crystal & space group & case & method & remark & result \\
\hline
(11$\bar{2}$0)-oriented AuCu$_5$Sn$_6$ surface & R$\bar{3}$, #148 & 10.8 Å film & MACE-MPA-0 (machine-learned potential) & - & γ$_{surf}$ 0.60 J/m² \\
CuRhSiS$_4$ & Imma, #74 & neutral native silicon interstitial, 56-atom cell, from the pure elements & LDA & doubtful: it includes the strain energy of another functional's geometry & formation enthalpy 2.21 eV \\
Au5Sn & R32 & - & PBEsol & - & near-Fermi-level density of states (DOS, window half-width ≈ 0.4 eV) 0.271 states/eV per atom \\
Sn$_2$GeSi & I2$_1$2$_1$2$_1$, #24 & antimony substitutional on tin (next to 2 Ge and 2 Sn), 1 in 16 & BLYP & doubtful: it includes the strain energy of another functional's geometry & ΔE$_{sub}$ 0.07 eV \\
Fe$_2$Pd$_5$ & P$\bar{1}$, #2 & manganese substitutional on iron, 1 in 8 & PBEsol & - & ΔE$_{sub}$ -0.20 eV \\
Mo2SSe3 & Pmn21 & - & rVV10 & - & K$_0$ 51 GPa \\
Rh2NiZn3 & P-3m1 & - & r2SCAN & - & E$_f$ -0.39 eV/atom \\
Ta3WMo & C2/m & (010) surface, 6.8 Å film & vdW-DF2 & doubtful: it includes the strain energy of another functional's geometry & γ$_{surf}$ 2.27 J/m² \\